Computed values

zinc silicon nitride (space group I-42d) by r²SCAN → magnetic moment 0.00 μB/atom
AlZr3Ti5WO20 (space group P-1) by r2SCANh → magnetic moment 0.00 μB/atom
Al2CrTe4 (space group P-3m1) by r2SCAN+rVV10 (remark: the magnetic order is undecided) → magnetic moment 0.57 μB/atom
K2BiTeS (space group P-1) by r2SCAN+rVV10 → magnetic moment 0.00 μB/atom